Calculated properties

compound, symmetry, system, method, theoretical band-gap energy [eV], measured
Ga₄Se₃S, "R3m, rhombohedral", -, PBE+D3(BJ), 0.91, -
YLuAl₂O₆, "P3̄m1, trigonal", at 5 GPa, HSE06@PBE, 5.78, -
GeSi₅C₆, "P3m1, trigonal", with the lattice vectors of SnSi₅C₆, GFN1-xTB (tight binding), 2.29, -
Ga₄Te₂SeS, -, "free-standing 2D crystal, biaxial strain ε_∥ = -2.4%", HSE06@PBE, 2.19, -
InAsOF₅, "C2/m, monoclinic", -, PBE, 1.28, -
LaBiAl₂O₆, "R32, rhombohedral", -, PBE+D3, 2.76, -
PbSnS2, P21/m, -, LDA, 0.67, PbSnS2 (Pnma): optical gap 1.05 eV
GaAlNP, "P3m1, trigonal", (101̄0)-plane biaxial strain: -1%, LDA, 0.00, -